Computed values

| Crystal | Method | Trap depth of the first electron [eV] | Relaxation energy for the first trapped electron [eV] | Effective U [eV] | Binding energy (BE) [eV] |
|---|---|---|---|---|---|
| threefold vacancy in HfO2 at Δμ(O) = −2 eV | r²SCAN (Freysoldt) | 1.84 | 1.11 | 0.561 | 0.000 |